Relaxed structures from a DFT study of ZnEt2 adsorbed on GaN(0001), with three Cl for every four top Ga atoms

They can include metastable forms and reference structures, such as a clean host or a free molecule. Learned potentials proposed many of the starting structures, and made any amorphous part.

A slab (C4Cl9Ga48H19N48Zn), relaxed in r2SCAN+rVV10 with the first 57 atoms held:
129
Lattice="11.0056 0 0 -5.5028 9.5311 0 0 0 36" pbc="T T F"
H 1.829 0.009 5
H -0.906 1.589 5
H 1.829 3.167 5
H 7.332 3.187 5
H 4.597 4.766 5
H 7.332 6.345 5
H 1.829 6.364 5
H -0.906 7.943 5
H 1.829 9.522 5
N 7.339 0.003 6.02
N 4.586 1.589 5.954
N 10.085 1.589 6.02
N 1.836 3.18 6.02
N 7.339 3.174 6.02
N -0.917 4.766 5.954
N 4.582 4.766 6.02
N -3.667 6.357 6.02
N 1.836 6.351 6.02
N -0.921 7.943 6.02
N 4.586 7.943 5.954
N -3.667 9.528 6.02
Ga 3.708 0.068 6.603
Ga 0.917 1.589 6.639
Ga 6.341 1.589 6.603
Ga 3.708 3.109 6.603
Ga -1.795 3.245 6.603
Ga 0.838 4.766 6.603
Ga 6.42 4.766 6.639
Ga -1.795 6.286 6.603
Ga 3.708 6.422 6.603
Ga 0.917 7.943 6.639
Ga 6.341 7.943 6.603
Ga 3.708 9.463 6.603
N 3.668 0 8.56
N 9.171 0 8.56
N 0.917 1.589 8.56
N 6.42 1.589 8.56
N -1.834 3.177 8.56
N 3.668 3.177 8.56
N 0.917 4.766 8.56
N 6.42 4.766 8.56
N -1.834 6.354 8.56
N 3.668 6.354 8.56
N -4.586 7.943 8.56
N 0.917 7.943 8.56
Ga 1.834 0 9.198
Ga 7.337 0 9.198
Ga -0.917 1.589 9.198
Ga 4.586 1.589 9.198
Ga 1.834 3.177 9.198
Ga 7.337 3.177 9.198
Ga -0.917 4.766 9.198
Ga 4.586 4.766 9.198
Ga -3.668 6.354 9.198
Ga 1.834 6.354 9.198
Ga -0.917 7.943 9.198
Ga 4.586 7.943 9.198
N 1.843 0 11.146
N 7.311 0.018 11.128
N 4.574 1.578 11.143
N 10.084 1.579 11.142
N 1.829 3.185 11.143
N 7.361 3.199 11.146
N 4.592 4.734 11.147
N -0.903 4.761 11.144
N 1.862 6.369 11.128
N -0.92 7.911 11.131
N 4.584 7.956 11.145
N 7.309 6.366 11.15
Ga 9.137 0 11.781
Ga 0.916 1.589 11.775
Ga 6.409 1.626 11.773
Ga -1.807 3.176 11.814
Ga 3.655 3.152 11.816
Ga 0.936 4.796 11.778
Ga 6.42 4.767 11.818
Ga -1.859 6.325 11.78
Ga 3.705 6.344 11.773
Ga 0.918 7.944 11.754
Ga 6.405 7.967 11.821
Ga -1.818 9.501 11.782
N 9.062 0.013 13.727
N 0.914 1.59 13.701
N 6.388 1.675 13.701
N 0.986 4.854 13.724
N -1.887 6.28 13.715
N 3.756 6.336 13.701
N 0.918 7.946 13.68
N -1.794 9.43 13.729
N 3.63 3.109 13.784
N -1.759 3.172 13.779
N 6.419 4.768 13.769
N 6.38 8.009 13.796
Ga 7.221 0.044 14.339
Ga 1.926 6.436 14.334
Ga -0.893 7.826 14.34
Ga 1.867 0.048 14.389
Ga 4.564 1.504 14.447
Ga 10.106 1.536 14.39
Ga 1.78 3.184 14.39
Ga 7.38 3.204 14.403
Ga 4.585 4.713 14.405
Ga -0.829 4.777 14.439
Ga 7.295 6.377 14.411
Ga 4.516 8.001 14.444
Cl 10.479 0.307 16.291
Cl 6.002 0.364 16.264
Cl 2.76 1.038 16.267
Cl 0.468 3.518 16.267
Cl -0.53 6.671 16.275
Cl 2.815 7.354 16.255
Cl 7.82 3.24 16.528
Cl 4.375 4.328 16.533
Cl 7.071 6.745 16.545
H -1.425 4.576 18.395
H -4.105 8.775 18.538
H -1.6 9.261 18.543
H 0.98 5.402 18.716
C -1.097 5.046 19.329
Zn -1.665 6.894 19.317
C -2.092 8.778 19.395
C -3.579 9.146 19.42
H 1.77 0.699 19.452
H 0.73 3.835 19.472
C 0.42 4.885 19.501
H -1.621 4.508 20.127
H -4.085 8.724 20.292
H -1.596 9.186 20.284
H 0.764 5.293 20.455

A slab (C4Cl9Ga48H19N48Zn), relaxed in r2SCAN+rVV10 with the first 57 atoms held:
129
Lattice="11.0056 0 0 -5.5028 9.5311 0 0 0 36" pbc="T T F"
H 1.829 0.009 5
H -0.906 1.589 5
H 1.829 3.167 5
H 7.332 3.187 5
H 4.597 4.766 5
H 7.332 6.345 5
H 1.829 6.364 5
H -0.906 7.943 5
H 1.829 9.522 5
N 7.339 0.003 6.02
N 4.586 1.589 5.954
N 10.085 1.589 6.02
N 1.836 3.18 6.02
N 7.339 3.174 6.02
N -0.917 4.766 5.954
N 4.582 4.766 6.02
N -3.667 6.357 6.02
N 1.836 6.351 6.02
N -0.921 7.943 6.02
N 4.586 7.943 5.954
N -3.667 9.528 6.02
Ga 3.708 0.068 6.603
Ga 0.917 1.589 6.639
Ga 6.341 1.589 6.603
Ga 3.708 3.109 6.603
Ga -1.795 3.245 6.603
Ga 0.838 4.766 6.603
Ga 6.42 4.766 6.639
Ga -1.795 6.286 6.603
Ga 3.708 6.422 6.603
Ga 0.917 7.943 6.639
Ga 6.341 7.943 6.603
Ga 3.708 9.463 6.603
N 3.668 0 8.56
N 9.171 0 8.56
N 0.917 1.589 8.56
N 6.42 1.589 8.56
N -1.834 3.177 8.56
N 3.668 3.177 8.56
N 0.917 4.766 8.56
N 6.42 4.766 8.56
N -1.834 6.354 8.56
N 3.668 6.354 8.56
N -4.586 7.943 8.56
N 0.917 7.943 8.56
Ga 1.834 0 9.198
Ga 7.337 0 9.198
Ga -0.917 1.589 9.198
Ga 4.586 1.589 9.198
Ga 1.834 3.177 9.198
Ga 7.337 3.177 9.198
Ga -0.917 4.766 9.198
Ga 4.586 4.766 9.198
Ga -3.668 6.354 9.198
Ga 1.834 6.354 9.198
Ga -0.917 7.943 9.198
Ga 4.586 7.943 9.198
N 1.843 0.001 11.145
N 7.312 0.018 11.13
N 4.576 1.579 11.144
N 10.085 1.581 11.145
N 1.829 3.184 11.144
N 7.363 3.198 11.149
N 4.593 4.732 11.147
N -0.903 4.762 11.144
N 1.862 6.367 11.128
N 7.305 6.365 11.148
N -0.918 7.912 11.127
N 4.582 7.957 11.144
Ga 9.137 0.002 11.783
Ga 0.917 1.589 11.777
Ga 6.411 1.626 11.778
Ga -1.804 3.179 11.82
Ga 3.655 3.151 11.818
Ga 0.935 4.794 11.78
Ga 6.421 4.765 11.819
Ga -1.861 6.328 11.771
Ga 3.706 6.343 11.771
Ga 0.918 7.943 11.752
Ga 6.404 7.967 11.818
Ga -1.817 9.501 11.779
N 9.065 0.016 13.731
N 0.918 1.589 13.703
N 6.392 1.674 13.709
N 0.984 4.85 13.725
N -1.895 6.29 13.699
N 3.758 6.332 13.698
N 0.918 7.943 13.678
N -1.792 9.428 13.725
N 3.632 3.108 13.787
N -1.751 3.181 13.792
N 6.423 4.766 13.771
N 6.377 8.011 13.79
Ga 7.223 0.039 14.343
Ga 1.927 6.431 14.332
Ga -0.892 7.823 14.333
Ga 1.869 0.044 14.386
Ga 4.565 1.5 14.446
Ga 10.112 1.538 14.393
Ga 1.782 3.185 14.393
Ga 7.384 3.204 14.412
Ga 4.588 4.712 14.407
Ga -0.831 4.798 14.443
Ga 7.294 6.381 14.404
Ga 4.515 7.997 14.44
Cl -0.53 6.578 16.245
Cl 2.803 7.35 16.244
Cl 6.001 0.327 16.264
Cl 10.49 0.294 16.292
Cl 2.781 1.004 16.269
Cl 0.547 3.486 16.296
Cl 7.832 3.225 16.538
Cl 4.402 4.335 16.537
Cl 7.077 6.764 16.538
H -1.802 8.456 18.11
H 4.617 7.141 18.341
H 3.351 9.343 18.701
H 2.523 0.911 19.205
C -1.733 8.666 19.179
C 4.648 7.676 19.296
H -0.794 9.207 19.342
H 2.478 7.975 19.38
Zn -4.655 8.582 19.424
C 3.403 8.556 19.459
H -1.64 7.701 19.682
C -2.949 9.455 19.68
H 4.646 6.891 20.062
H 3.384 9.054 20.432
H 2.658 0.121 20.753

A slab (C4Cl9Ga48H19N48Zn), relaxed in r2SCAN+rVV10 with the first 57 atoms held:
129
Lattice="11.0056 0 0 -5.5028 9.5311 0 0 0 36" pbc="T T F"
H 1.829 0.009 5
H -0.906 1.589 5
H 1.829 3.167 5
H 7.332 3.187 5
H 4.597 4.766 5
H 7.332 6.345 5
H 1.829 6.364 5
H -0.906 7.943 5
H 1.829 9.522 5
N 7.339 0.003 6.02
N 4.586 1.589 5.954
N 10.085 1.589 6.02
N 1.836 3.18 6.02
N 7.339 3.174 6.02
N -0.917 4.766 5.954
N 4.582 4.766 6.02
N -3.667 6.357 6.02
N 1.836 6.351 6.02
N -0.921 7.943 6.02
N 4.586 7.943 5.954
N -3.667 9.528 6.02
Ga 3.708 0.068 6.603
Ga 0.917 1.589 6.639
Ga 6.341 1.589 6.603
Ga 3.708 3.109 6.603
Ga -1.795 3.245 6.603
Ga 0.838 4.766 6.603
Ga 6.42 4.766 6.639
Ga -1.795 6.286 6.603
Ga 3.708 6.422 6.603
Ga 0.917 7.943 6.639
Ga 6.341 7.943 6.603
Ga 3.708 9.463 6.603
N 3.668 0 8.56
N 9.171 0 8.56
N 0.917 1.589 8.56
N 6.42 1.589 8.56
N -1.834 3.177 8.56
N 3.668 3.177 8.56
N 0.917 4.766 8.56
N 6.42 4.766 8.56
N -1.834 6.354 8.56
N 3.668 6.354 8.56
N -4.586 7.943 8.56
N 0.917 7.943 8.56
Ga 1.834 0 9.198
Ga 7.337 0 9.198
Ga -0.917 1.589 9.198
Ga 4.586 1.589 9.198
Ga 1.834 3.177 9.198
Ga 7.337 3.177 9.198
Ga -0.917 4.766 9.198
Ga 4.586 4.766 9.198
Ga -3.668 6.354 9.198
Ga 1.834 6.354 9.198
Ga -0.917 7.943 9.198
Ga 4.586 7.943 9.198
N 1.844 0.002 11.145
N 7.311 0.017 11.127
N 4.576 1.58 11.145
N 10.086 1.58 11.144
N 1.83 3.184 11.146
N 7.364 3.199 11.147
N 4.59 4.733 11.149
N -0.902 4.762 11.143
N 1.863 6.368 11.13
N 7.305 6.366 11.147
N -0.92 7.913 11.127
N 4.583 7.957 11.144
Ga 9.137 0.001 11.779
Ga 0.918 1.588 11.78
Ga 6.412 1.626 11.772
Ga -1.803 3.179 11.817
Ga 3.656 3.151 11.823
Ga 0.936 4.795 11.781
Ga 6.42 4.765 11.816
Ga -1.861 6.328 11.77
Ga 3.706 6.346 11.776
Ga 0.916 7.943 11.753
Ga -4.601 7.969 11.819
Ga -1.818 9.502 11.781
N 9.062 0.015 13.724
N 0.918 1.588 13.708
N 6.396 1.674 13.7
N 0.984 4.851 13.728
N -1.894 6.288 13.698
N 3.758 6.34 13.706
N 0.915 7.944 13.679
N -1.792 9.433 13.727
N 3.633 3.106 13.799
N -1.749 3.18 13.787
N 6.42 4.764 13.766
N -4.626 8.012 13.79
Ga 7.223 0.039 14.336
Ga 1.925 6.434 14.336
Ga -0.896 7.824 14.335
Ga 1.871 0.043 14.396
Ga 4.575 1.498 14.445
Ga 10.109 1.536 14.393
Ga 1.779 3.185 14.396
Ga 7.386 3.204 14.402
Ga 4.588 4.717 14.407
Ga -0.832 4.797 14.442
Ga 7.293 6.378 14.399
Ga 4.52 8.007 14.446
Cl 10.455 0.281 16.288
Cl 5.982 0.355 16.254
Cl 2.75 0.949 16.303
Cl 0.542 3.487 16.297
Cl -0.554 6.599 16.255
Cl 2.768 7.341 16.258
Cl 7.827 3.23 16.526
Cl 4.387 4.349 16.543
Cl 7.059 6.736 16.53
H 4.691 7.479 18.269
H 5.573 2.589 18.424
H -4.072 8.497 18.878
C 5.093 7.381 19.282
H 7.584 3.81 19.367
C 5.763 2.643 19.498
Zn 5.835 5.6 19.467
H -5.389 9.505 19.463
C 6.082 8.519 19.564
H 6.258 1.708 19.784
C 6.607 3.87 19.859
H 4.791 2.657 19.997
H 4.23 7.466 19.952
H -4.517 8.462 20.577
H 6.823 3.862 20.934

A slab (C4Cl9Ga48H19N48Zn), relaxed in r2SCAN+rVV10 with the first 57 atoms held:
129
Lattice="11.0056 0 0 -5.5028 9.5311 0 0 0 36" pbc="T T F"
H 1.829 0.009 5
H -0.906 1.589 5
H 1.829 3.167 5
H 7.332 3.187 5
H 4.597 4.766 5
H 7.332 6.345 5
H 1.829 6.364 5
H -0.906 7.943 5
H 1.829 9.522 5
N 7.339 0.003 6.02
N 4.586 1.589 5.954
N 10.085 1.589 6.02
N 1.836 3.18 6.02
N 7.339 3.174 6.02
N -0.917 4.766 5.954
N 4.582 4.766 6.02
N -3.667 6.357 6.02
N 1.836 6.351 6.02
N -0.921 7.943 6.02
N 4.586 7.943 5.954
N -3.667 9.528 6.02
Ga 3.708 0.068 6.603
Ga 0.917 1.589 6.639
Ga 6.341 1.589 6.603
Ga 3.708 3.109 6.603
Ga -1.795 3.245 6.603
Ga 0.838 4.766 6.603
Ga 6.42 4.766 6.639
Ga -1.795 6.286 6.603
Ga 3.708 6.422 6.603
Ga 0.917 7.943 6.639
Ga 6.341 7.943 6.603
Ga 3.708 9.463 6.603
N 3.668 0 8.56
N 9.171 0 8.56
N 0.917 1.589 8.56
N 6.42 1.589 8.56
N -1.834 3.177 8.56
N 3.668 3.177 8.56
N 0.917 4.766 8.56
N 6.42 4.766 8.56
N -1.834 6.354 8.56
N 3.668 6.354 8.56
N -4.586 7.943 8.56
N 0.917 7.943 8.56
Ga 1.834 0 9.198
Ga 7.337 0 9.198
Ga -0.917 1.589 9.198
Ga 4.586 1.589 9.198
Ga 1.834 3.177 9.198
Ga 7.337 3.177 9.198
Ga -0.917 4.766 9.198
Ga 4.586 4.766 9.198
Ga -3.668 6.354 9.198
Ga 1.834 6.354 9.198
Ga -0.917 7.943 9.198
Ga 4.586 7.943 9.198
N 1.843 0.001 11.146
N 7.311 0.018 11.128
N 4.574 1.578 11.143
N 10.084 1.579 11.142
N 1.829 3.185 11.143
N 7.361 3.199 11.146
N 4.592 4.734 11.147
N -0.903 4.761 11.144
N 1.862 6.369 11.128
N -0.92 7.911 11.131
N 4.583 7.957 11.145
N 7.309 6.366 11.15
Ga 9.137 0.001 11.781
Ga 0.916 1.59 11.775
Ga 6.409 1.626 11.773
Ga -1.806 3.176 11.814
Ga 3.655 3.152 11.816
Ga 0.936 4.796 11.779
Ga 6.42 4.767 11.818
Ga -1.859 6.325 11.78
Ga 3.705 6.344 11.773
Ga 0.918 7.944 11.754
Ga 6.405 7.967 11.821
Ga -1.818 9.501 11.782
N 9.063 0.013 13.727
N 0.914 1.591 13.701
N 6.388 1.675 13.701
N 0.986 4.854 13.724
N -1.887 6.281 13.715
N 3.756 6.336 13.701
N 0.918 7.947 13.68
N -1.794 9.43 13.729
N 3.63 3.11 13.784
N -1.758 3.173 13.779
N 6.419 4.769 13.769
N 6.379 8.01 13.796
Ga 7.221 0.044 14.339
Ga 1.926 6.436 14.334
Ga -0.893 7.826 14.34
Ga 1.867 0.048 14.389
Ga 4.565 1.504 14.446
Ga 10.106 1.536 14.39
Ga 1.78 3.184 14.391
Ga 7.38 3.204 14.402
Ga 4.585 4.714 14.405
Ga -0.829 4.777 14.44
Ga 7.295 6.377 14.412
Ga 4.515 8.001 14.443
Cl 10.479 0.311 16.291
Cl 6.002 0.365 16.263
Cl 2.762 1.04 16.266
Cl 0.471 3.52 16.269
Cl -0.527 6.67 16.274
Cl 2.816 7.357 16.254
Cl 7.818 3.242 16.527
Cl 4.376 4.331 16.533
Cl 7.075 6.751 16.546
H -1.446 4.586 18.392
H -4.098 8.802 18.543
H -1.589 9.27 18.543
H 0.963 5.382 18.748
C -1.126 5.049 19.332
Zn -1.673 6.904 19.318
C -2.083 8.791 19.396
C -3.567 9.17 19.424
H 1.789 0.724 19.453
H 0.684 3.816 19.496
C 0.386 4.87 19.524
H -1.667 4.514 20.12
H -4.075 8.754 20.297
H -1.582 9.196 20.284
H 0.722 5.271 20.483

A slab (C4Cl9Ga48H19N48Zn), relaxed in r2SCAN+rVV10 with the first 57 atoms held:
129
Lattice="11.0056 0 0 -5.5028 9.5311 0 0 0 36" pbc="T T F"
H 1.829 0.009 5
H -0.906 1.589 5
H 1.829 3.167 5
H 7.332 3.187 5
H 4.597 4.766 5
H 7.332 6.345 5
H 1.829 6.364 5
H -0.906 7.943 5
H 1.829 9.522 5
N 7.339 0.003 6.02
N 4.586 1.589 5.954
N 10.085 1.589 6.02
N 1.836 3.18 6.02
N 7.339 3.174 6.02
N -0.917 4.766 5.954
N 4.582 4.766 6.02
N -3.667 6.357 6.02
N 1.836 6.351 6.02
N -0.921 7.943 6.02
N 4.586 7.943 5.954
N -3.667 9.528 6.02
Ga 3.708 0.068 6.603
Ga 0.917 1.589 6.639
Ga 6.341 1.589 6.603
Ga 3.708 3.109 6.603
Ga -1.795 3.245 6.603
Ga 0.838 4.766 6.603
Ga 6.42 4.766 6.639
Ga -1.795 6.286 6.603
Ga 3.708 6.422 6.603
Ga 0.917 7.943 6.639
Ga 6.341 7.943 6.603
Ga 3.708 9.463 6.603
N 3.668 0 8.56
N 9.171 0 8.56
N 0.917 1.589 8.56
N 6.42 1.589 8.56
N -1.834 3.177 8.56
N 3.668 3.177 8.56
N 0.917 4.766 8.56
N 6.42 4.766 8.56
N -1.834 6.354 8.56
N 3.668 6.354 8.56
N -4.586 7.943 8.56
N 0.917 7.943 8.56
Ga 1.834 0 9.198
Ga 7.337 0 9.198
Ga -0.917 1.589 9.198
Ga 4.586 1.589 9.198
Ga 1.834 3.177 9.198
Ga 7.337 3.177 9.198
Ga -0.917 4.766 9.198
Ga 4.586 4.766 9.198
Ga -3.668 6.354 9.198
Ga 1.834 6.354 9.198
Ga -0.917 7.943 9.198
Ga 4.586 7.943 9.198
N 1.838 0.01 11.149
N 4.585 1.57 11.138
N 10.089 1.585 11.138
N 1.835 3.179 11.145
N 7.351 3.205 11.135
N 4.587 4.737 11.133
N 1.842 6.372 11.135
N 4.586 7.95 11.149
N 1.82 9.528 11.129
N -0.907 4.765 11.159
N 7.325 6.369 11.173
N -0.925 7.92 11.153
Ga 6.429 1.611 11.732
Ga 3.684 6.331 11.737
Ga 9.152 0.009 11.767
Ga 0.92 1.604 11.835
Ga 3.659 3.146 11.83
Ga -1.817 3.17 11.782
Ga 0.948 4.774 11.812
Ga 6.403 4.768 11.792
Ga -1.84 6.334 11.806
Ga 0.906 7.945 11.785
Ga -4.596 7.981 11.805
Ga -1.833 9.518 11.791
N 0.89 1.575 13.743
N 6.484 1.646 13.65
N 0.963 4.853 13.745
N 3.708 6.3 13.671
N 0.882 7.971 13.747
N 3.591 9.528 13.718
N 3.714 3.096 13.76
N -1.798 3.165 13.75
N 6.404 4.777 13.755
N -1.876 6.31 13.814
N 6.364 7.993 13.807
N -1.821 9.49 13.751
Ga 4.655 1.541 14.328
Ga 7.371 3.213 14.325
Ga -0.827 4.726 14.307
Ga 1.891 6.409 14.312
Ga 7.263 6.382 14.324
Ga 4.48 7.94 14.28
Ga 7.269 0.036 14.369
Ga 1.838 0.072 14.43
Ga 10.106 1.547 14.393
Ga 4.552 4.692 14.396
Ga -0.938 7.908 14.397
Ga 1.868 3.152 14.838
Cl 2.789 7.579 16.189
Cl 5.784 0.761 16.252
Cl 9.871 1.032 16.511
Cl 2.206 0.349 16.564
Cl 7.486 3.433 16.578
Cl -0.367 4.352 16.582
Cl 4.318 4.578 16.563
Cl 6.884 6.668 16.59
Cl -0.873 7.485 16.636
Zn -2.256 5.482 17.08
H -1.956 5.751 18.948
H 8.766 3.187 19.141
H 6.731 4.762 19.181
H -3.986 7.364 19.269
H -2.431 8.019 19.785
C -2.558 5.851 19.896
H 7.4 2.531 20.028
C 8.133 3.338 20.02
C 7.456 4.703 20.002
C -3.167 7.238 19.979
H -1.764 5.731 20.642
H 8.767 3.23 20.902
H 6.875 4.844 20.919
H -3.574 7.397 20.98
